mBJ run on KSbSeS (No. 9) finished: calculated TB-mBJ direct–fundamental bandgap difference ΔE_g = 0.00 eV
mBJ run on NaCs2As7 (No. 4) finished: calculated TB-mBJ direct–fundamental bandgap difference ΔE_g = 0.00 eV
mBJ run on half-Heusler SnPdZr finished: calculated TB-mBJ direct–fundamental bandgap difference ΔE_g = 0.53 eV
mBJ run on ordered Rb0.75Na0.25Au (No. 119) finished: calculated TB-mBJ direct–fundamental bandgap difference ΔE_g = 1.15 eV
mBJ run on BiAuCs2 (No. 63) finished: calculated TB-mBJ direct–fundamental bandgap difference ΔE_g = 0.12 eV